Simulation summary

According to r2SCAN with HSE06 band edges, C on O's site in HfZrO4 [P21] (an ordered alloy, on the 2a site with 2 Zr + 2 Hf + 4 O neighbours at a mean 2.38 Å, in the growth that favours it most, with chemical potentials relative to the elements of 0 eV for C and -4.62 eV for O) (remark: an unsure finite-size correction; not checked against measurements) has an E_form at the VBM (q = +6) of -11.18 eV and an E_form at the VBM (q = +5) of -8.35 eV.